First-principles data

Compound; Symmetry; System; Theory; Remark; Result
low-cristobalite SiO2(101) carrying 4.9 single (Q³) SiOH groups per 100 Å²; -; reaction O-H* + ZrCp(NMe2)3 → O-Zr(NMe2)3* + CpH (first ligand exchange), slab area 1.63 nm² per cell; r2SCAN+rVV10; -; "H-C distance at the transition state (a bond that the reaction forms) 1.37 Å; Zr-O distance at the transition state (a bond that the reaction forms) 2.24 Å; O-H distance at the transition state (a bond that the reaction breaks) 1.29 Å; Zr-C distance at the transition state (a bond that the reaction breaks, shortest of 5) 2.69 Å; Zr-C distance at the transition state (a bond that the reaction breaks, longest of 5) 3.63 Å; lower bound on the transition state's imaginary frequency 972 cm-1"
iridium monosilicide; Pnma; substrate-free layer, 3.14 nm thick, parallel to the (001) plane, 40-atomic-layer slab, Si-terminated on both sides, unrelaxed spacing of 0.89 Å to the subsurface Ir layer, T = 300 K, transport along [010], projected onto atomic spheres; r²SCAN; -; "share of the ballistic conductance (layer 7 from the top, Ir) 4.5 %; share of the ballistic conductance (layer 8 from the top, Si) 0.4 %; share of the ballistic conductance (layer 9 from the top, Si) 0.3 %; share of the ballistic conductance (layer 10 from the top, Ir) 3.6 %; share of the ballistic conductance (layer 11 from the top, Ir) 4.0 %; share of the ballistic conductance (layer 12 from the top, Si) 0.3 %"
sapphire (aluminium oxide); -; complex formed by a La dopant on an Al site and a Ge dopant on an Al site, charge +2, spin 1/2, about C1 symmetry, nucleus: Ge with 6 O at 1.87 to 1.94 Å, part of the defect, 5.34 Å from the atom with the most spin; DD-PBE0 on HSE06 geometries; the isotropic part lacks core polarization; "isotropic ⁷³Ge hyperfine coupling a 0.13 MHz; axial ⁷³Ge hyperfine coupling b (A∥ = a + 2b) -0.02 MHz"
vapor-phase conversion of MoOCl3 and Zn(C2H5)2 into MoO(C2H5)Cl2 and Zn(C2H5)Cl by exchange of ligands; -; -; r2SCAN-D4//ωB97X-D3(BJ); "not checked against measurements; a lower saddle may exist"; activation enthalpy at 298 K (from separated reactants, doublet path) -18.4 kJ/mol
Ti/Pt(111) (single adatom, B step, triangular microfacet); -; -; transition-state theory on RPBE with PBEsol's prefactor; "the same calculation in r2SCAN+rVV10 missed its lab check on barriers; the adatom is metastable, as it's lower once it enters or rearranges the surface"; "rate per path of hopping on the terrace (25 °C) 1.1e+09 s⁻¹; rate per path of hopping on the terrace (100 °C) 5.6e+09 s⁻¹; rate per path of hopping on the terrace (250 °C) 3.7e+10 s⁻¹; rate per path of hopping on the terrace (400 °C) 1e+11 s⁻¹"
clean bixbyite In2O3(111) surface; -; C atom (bonded to H and 2 C) of intact adsorbed acetylacetone (enol), surface concentration Γ = 0.56 nm⁻²; r2SCAN ΔSCF on r2SCAN+rVV10 geometries; "not checked against measurements; at best metastable, as a reacted form is lower"; "core-level C 1s binding-energy shift (relative to C bonded to H and 2 C in gaseous Hacac) -1.47 eV; initial-state part of the C 1s shift (relative to C bonded to H and 2 C in gaseous Hacac) -0.09 eV; final-state (screening) part of the C 1s shift (relative to C bonded to H and 2 C in gaseous Hacac) -1.38 eV"
aluminum antimonide; F-43m; Te substituting for Sb at the Al core of a 30° Shockley partial, Burgers vector 1/6⟨112⟩, line along ⟨110⟩, glide plane (111), core structure: glide set, with its core atoms paired along the line, one defect per 17.5 Å of line; dielectric-dependent r2SCAN hybrid on r2SCAN geometries; "the same calculation in r2SCAN missed its lab check in Si; includes the potential of a charged line, which depends on the cell"; binding energy to the dislocation (positive if they attract, charge +1) 0.35 eV
wurtzite ZnO with Cd replacing Zn at the 180° domain wall on (21-30); -; IDB*-type boundary kinked every 2½ cells, advancing by displacement of its kinks, defect in the 0 charge state, 89 Å² of wall per defect; r2SCAN on r2SCAN+rVV10 geometries; not checked against measurements; "binding energy to the wall (positive if they attract) 0.030 eV; size of its energy difference between the two domains 0.000 eV"
subsurface interstitial B under the Al/Ru-terminated RuAl(110) surface; -; 1.3 B atoms/nm², most stable site up to 2.15 Å deep; rev-vdW-DF2; this method missed its lab check on pure metals; "absorption energy (B taken from gaseous BH3 minus 3/2 H2, negative if exothermic) -0.85 eV; energy relative to B on the surface 0.47 eV"
H loss from adsorbed AlH(CH3)2 to give Al(CH3)2* and H* on the Al/Co termination of CoAl(110) after preadsorption of 6.6 Cl atoms nm⁻²; -; cell cross-section 0.91 nm^2; r2SCAN+rVV10//rev-vdW-DF2; "this method puts whole depositions too far uphill; the slab's lower magnetic state isn't used"; reaction energy (each species adsorbed separately) -0.34 eV
aqueous silicon–hydrogen bond oxidation in the Si(SiH3)3–H cluster model of Si with HO2⁻ as the oxidant; -; 1 extra explicit H2O, 1 M etchant, multistep oxidation; DLPNO-CCSD(T)/CBS//B3LYP-D4 plus ωB97M-V/SMD solvation; "this method missed its lab check; the change with temperature is unreliable; with so few waters the barrier may be far off"; log10 of the Eyring rate per bond in s⁻¹ (80 °C, 1 mol/L of etchant) 1.3
NH2/NH-terminated β-Si3N4(0001) (6.0 and 6.0 nm⁻², respectively); -; "reaction N-W(NtBu)2(NMe2)* + N2H4 → N-W(NtBu)2(NHNH2)* + HNMe2 (co-reactant's ligand exchange; following N-H* + W(NtBu)2(NMe2)2 → N-W(NtBu)2(NMe2)* + HNMe2; the grafted W is bonded to one NH of the surface), slab area 1.50 nm² per cell"; HSE06-D3(BJ)//r2SCAN+rVV10; not checked against measurements; "adsorption energy before reaction (negative if bound) -0.49 eV; reaction energy (from the separated reactants to the separated products) 0.10 eV; reaction energy (from the separated reactants to the separated products, at the best site found) -0.02 eV; reaction energy (from the separated reactants to the adsorbed products, before desorption) -0.19 eV; desorption energy of the gaseous product 0.29 eV"
normally bonded Si-N pair near the polar-face 4H-SiC/nitrided SiO2 interface; -; 1.2 Å into the 4H-SiC from interface 2, the C face, (000-1), of 4H-SiC against nitrided SiO2, total charge 0, reaction: among the atoms of Si-N + H2O, a step that breaks O-H and forms N-H and Si-O; r2SCAN+rVV10; "one path at one site in one model; not checked against measurements"; "energy of the initial state relative to the neutral site alone and H2O in the gas 0.67 eV; energy of the final state relative to the neutral site alone and H2O in the gas 0.83 eV"
a shorted capacitor of polar (Pca21) Hf0.5Zr0.5O2 (001) between Si-ended CoSi2(001) electrodes; -; 8 cation planes thick, ordered alloy, fluorite-type CoSi2 strained to fit the film, abrupt single-domain model, polarization counted from cubic fluorite, with 1/2 O added and 1/2 H added for each outermost cation at its top interface, polarized away from the top interface; HSE06 band edges on the r2SCAN+rVV10 line-up; "this method missed its lab check; the electrode is strained by up to 5.1%; an electrode reconstructed"; "electron barrier (interface that the polarization points away from) 2.86 eV; electron barrier (interface that the polarization points toward) 2.02 eV; hole barrier (interface that the polarization points away from) 2.89 eV; hole barrier (interface that the polarization points toward) 3.73 eV"
HfO2; Pca21; Ti on Hf's site next to Y on Hf's site, charge 0, spin 1/2, about C1 symmetry, nucleus: Hf with 7 O at 2.04 to 2.22 Å, 3.19 Å from the atom with the most spin; HSE; "a lower, rearranged state exists; the electron may be partly the host's own"; "net spin on the atom (in its Voronoi cell) -0.005 electrons; net d spin on the atom (in its PAW sphere) -0.004 electrons"
diamond cubic Si; Fd-3m; Bi on Si's site next to Pt on Si's site, charge 0, spin 1/2, about Cs symmetry, nucleus: Bi with 3 Si at 2.62 to 2.63 Å and 1 Pt at 2.65 Å, part of the defect, 2.65 Å from the atom with the most spin; DD-PBE0 on HSE06 geometries; the ground state is unsure; net spin on the atom (in its Voronoi cell) 0.128 electrons
the product complex of the gas-phase ligand exchange Ti(CH3)Br3 + Al(CH3)3 → Ti(CH3)2Br2 + Al(CH3)2Br; -; singlet; ωB97M-V//ωB97X-D3(BJ); not checked against measurements; enthalpy at 298 K relative to the separated reactants -66.8 kJ/mol
an extra F atom in amorphous Ti42C17N41; -; mean over cells, without zero-point energy; RPBE on rescaled r2SCAN geometries; "not checked against measurements; a cell of the glass isn't fully settled; the settled glass's own saddles weren't calculated, which makes the barrier unsure; for H in metallic glasses such barriers are mostly above the measured ones; a learned potential made the glass"; activation energy of permeation (per atom, from F2 gas) -1.35 eV
CH3C(CH2)OH(ads) → CH3C(CH)OH(ads) + H(ads) on the Ir(100) surface; -; -; rev-vdW-DF2; not checked against measurements; reaction energy (each species adsorbed separately) -0.33 eV
amorphous indium gallium oxide with an atomic In:Ga ratio of 1:5; -; "O atom (of those within 4 Å) whose 1s level changes most at an O vacancy holding one H (charge -1; with two electrons trapped on metals)"; HSE06 ΔSCF on r2SCAN geometries; "not checked against measurements; a learned potential made the glass; without the cell's charged background, about 0.2 eV higher per unit of positive charge; some sites may ionize in a larger cell; some sites aren't minima in HSE06; some sites include a lasting rearrangement of the glass; most sites are probably less stable than at charge +1"; "core-level O 1s binding-energy shift (relative to its element's mean in the defect-free film, mean over 29 sites) -0.42 eV; core-level O 1s binding-energy shift (relative to its element's mean in the defect-free film, lowest of 29 sites) -1.45 eV; core-level O 1s binding-energy shift (relative to its element's mean in the defect-free film, highest of 29 sites) 0.99 eV; core-level O 1s binding-energy shift (relative to its element's mean in the defect-free film, mean over the 12 sites where it's bonded to 3 Ga) -0.13 eV; core-level O 1s binding-energy shift (relative to its element's mean in the defect-free film, mean over the 10 sites where it's bonded to 1 In and 2 Ga) -0.62 eV"
a bilayer of PtSSe (Se-Pt-S from the bottom) on H-MoTe2 in AbA CbA stacking; -; sites lettered from the bottom, anions in capitals, strained to a common lattice; optB86b-vdW; not checked against measurements; calculated band gap 0.98 eV
amorphous indium zinc oxide with an atomic In:Zn ratio of 2:1; -; "Zn atom (bonded to 4 O; 3.79 Å from the defect) at an O vacancy holding one H (charge +1; as H on metal; the missing O was bonded to 2 In and 1 Zn; nearest metals Zn at 1.8 Å, In at 2.1 Å, In at 2.6 Å, In at 3.7 Å and Zn at 3.8 Å)"; r²SCAN; "not checked against measurements; a learned potential made the glass; includes a lasting rearrangement of the glass; without the cell's charged background, about 0.2 eV higher per unit of positive charge; with the core hole its sign may differ"; "initial-state Zn 1s binding-energy shift (relative to its element's mean in the defect-free film) 0.33 eV; initial-state Zn 1s binding-energy shift (relative to the same atom without the defect) 0.22 eV"
cobalt-doped wurtzite ZnO (33.3% of cation sites); -; fully relaxed, single Zn32Co16O48 SQS; HSE; "this method missed its lab check; an electronic state is unsure"; calculated band gap (counting any defect levels) 1.89 eV
rutile germanium oxide; -; Cu in an interstitial position; HSE; "a lower state may be missing; this method missed its lab check"; "highest stable charge 2 e; lowest stable charge 0.00 e"
amorphous oxide with a metal composition of In:Ga:Zn = 1:4:1; -; "O atom (bonded to 2 Ga and 1 Zn; 3.43 Å from the defect) at an O vacancy (charge +2; the missing O was bonded to 2 Ga and 2 Zn; nearest metals Ga at 2.0 Å, Zn at 2.4 Å, Ga at 2.8 Å, Zn at 2.9 Å and Zn at 3.3 Å)"; HSE06 on r2SCAN geometries; "such values missed their lab check; a learned potential made the glass"; quadrupole coupling C_Q of ¹⁷O 3.40 MHz
diffusion of the interstitial O along the coincidence interface of C54 TiSi2(001) with bcc Ta(110); -; matched at 6:15 surface cells, rotated by 10.7°, Ta strained by 1.6% and 0.2%, with a the shortest axis and c the longest; GGA-PBEsol; "the same calculation in r2SCAN missed its lab check; an idealized interface; the defect probably lies lower away from the interface"; "migration barrier (along [110]) 1.82 eV; migration barrier (in the plane, perpendicular to [110]) 1.82 eV; migration barrier in the easiest direction minus the bulk's 1.47 eV; migration barrier in the easiest direction minus the bulk's, plus the segregation energy -1.24 eV"
gas-phase dissociative ionization e⁻ + Al(CH2SiMe3)Cl2 → AlCl2⁺ + CH2SiMe3 + 2 e⁻; -; -; CCSD(T)//ωB97X-D3(BJ); not checked against measurements; thermochemical threshold energy at 0 K 11.49 eV
Pr-doped antipolar orthorhombic Pbca ZrO2 with 12.5% Pr on the cation sites and 3.12% charge-compensating O vacancies on the O sites; -; fully relaxed, single Zr28Pr4O62 SQS; r²SCAN; not checked against measurements; "shortest edge of the pseudocubic cell 5.136 Å; middle edge of the pseudocubic cell 5.191 Å; longest edge of the pseudocubic cell 5.274 Å"
SiH2(NHtBu)2 adsorbed on hydroxylated β-Ga2O3(010), with 5.8 terminal OH and 5.8 bridging OH per nm²; -; molecular adsorption, coverage 0.49 nm⁻²; rev-vdW-DF2//r2SCAN+rVV10; not checked against measurements; adsorption energy (negative if bound) -0.95 eV
ordered Hf0.5Zr0.5O2; Pc; complex formed by a N dopant on an O site and a N dopant on an O site, atomically ordered alloy, global-minimum geometry for each charge state q; r²SCAN; "the supercell may bias an open shell's anisotropy; not checked against measurements"; "slope of the formation energy with tensile biaxial strain in the (001) plane (charge +1, Fermi level at the valence band top) -61 meV/%; slope of the formation energy with tensile strain under uniaxial stress along [100] (charge +1, Fermi level at the valence band top) 18 meV/%"
Si0.5Ge0.5(100), with OH on each dimer's Si and H on its Ge, on alternate sides of the row; -; band of the Ge-H stretch of GeH bonded to three Si (one mode per cell) at the reacting site after the step O-H* + SiMe3(NMe2) → O-SiMe3* + HNMe2, supercell cross-section 1.2 nm²; rev-vdW-DF2; "one random arrangement of the alloy; the product may have lower forms"; harmonic wavenumber 1995 cm-1
Cl at the coincidence interface of Ru(0001) with N-terminated wurtzite AlN(000-1); -; most stable site, one solute atom per 0.76 nm², matched at 4:3 surface cells, rotated by 30°, AlN strained by 0.5% and 0.5%; r²SCAN; an idealized interface, with no sites tried inside the AlN; "shortest Cl-Ru distance from the solute 2.46 Å; shortest Cl-N distance from the solute 2.98 Å; shortest Cl-Al distance from the solute 3.39 Å; Bader charge of the Cl solute -0.48 e; Voronoi volume of the Cl solute 14.0 Å³"